compound	space group	method	surface formation energy [J/m2]
Rb₂Si₄O₉(001)	C2/m, #12	r2SCAN	0.3